When Pt on W's site in amorphous WSi2 (mean over sites) is calculated with PBEsol on r2SCAN geometries (remark: not checked against measurements; a learned potential made the glass), the substitutional energy with respect to bulk platinum and bulk tungsten is -0.34 eV.
When the Ni_Mo defect 1.4 Å below the Mo(100) surface is calculated with BEEF-vdW on rescaled rev-vdW-DF2 geometries (remark: the same calculation in rev-vdW-DF2 missed its lab check on pure metals), the E_f(Ni_Mo) referenced to solid Mo and FM bulk Ni is 0.60 eV.
We ran PBEsol on r2SCAN geometries on Hf on Ru's site in amorphous Ru46W28N26 (mean over sites) (remark: not checked against measurements; a learned potential made the glass; the glass settled further at some sites; only 2 sites gave a value) and found that its substitutional energy with respect to bulk hafnium and bulk ruthenium is -1.66 eV.
When S_Ti in the outermost plane of the mixed Si/Ti-terminated C54-TiSi₂(131) surface (axes a < b < c, S relaxes off the site) is calculated with r2SCAN+rVV10 on rescaled rev-vdW-DF2 geometries (remark: the same calculation in rev-vdW-DF2 missed its lab check on pure metals; metastable, as the impurity lies lower away from the site), the energy to replace one titanium atom with sulfur, using gaseous H₂S minus H₂ as the source and solid titanium as the sink is 0.64 eV and the E_seg (vs. equivalent site 4.6 Å deep, negative when this site is preferred) is -3.17 eV.
We ran BEEF-vdW on rescaled rev-vdW-DF2 geometries on Zr in place of one Ti atom 5.1 Å below the Si/Ti-terminated Ti5Si3(0001) surface (remark: the same calculation in rev-vdW-DF2 missed its lab check on pure metals) and found that its substitution energy of Zr for Ti relative to bulk Zr and bulk Ti is -0.11 eV.
When one Zn-for-Al substitution 2.9 Å deep in NiAl(100) with Al termination is calculated with r2SCAN+rVV10 on rescaled rev-vdW-DF2 geometries (remark: the same calculation in rev-vdW-DF2 missed its lab check on pure metals; the clean slab may be magnetic), the substitution energy of Zn for Al relative to bulk Zn and bulk Al is 0.72 eV.
We ran rev-vdW-DF2 on F substituting for one Ni atom 3.4 Å beneath the (100) surface of ferromagnetic Ni (remark: this method missed its lab check on pure metals) and found that its substitution energy with F referenced to HF(g) − ½ H₂(g) and Ni to ferromagnetic bulk Ni is 2.98 eV and its E_seg (vs. equivalent site 5.2 Å deep, negative when this site is preferred) is 0.01 eV.
When Pd in place of one Rh atom 3.7 Å below the Rh(100) surface is calculated with BEEF-vdW on rescaled rev-vdW-DF2 geometries (remark: the same calculation in rev-vdW-DF2 missed its lab check on pure metals), the substitution energy of Pd for Rh relative to bulk Pd and bulk Rh is 0.30 eV.